Simulation summary

Crystal & Case & Theory & Remark & Segregation energy from an interstitial site in bulk Cu (negative if bound) (most stable site) [eV] \\
\hline
O at the Σ5 (001) twist GB in fcc Cu & one solute atom per 0.64 nm² & RPBE & the same calculation in r2SCAN missed its lab check & -0.72 \\